Simulation summary

Formula & Case & Theory & Remark & Reaction energy (from the free gas and the empty glass, negative if favourable) [eV] \\
\hline
La2Si2O7 with an amorphous structure & reaction Si-O + HF → Si-F + H-O of one molecule with one Si-O bond, on average for 3 bonds taken as representative & rev-vdW-DF2 on r2SCAN+rVV10 geometries & the same calculation in r2SCAN+rVV10 missed its lab check on reaction energies; a learned potential made the glass; the search is unsure in glasses with a metal; many such bonds gave no path; at some sites the attacked bond doesn't fully break & 0.33 \\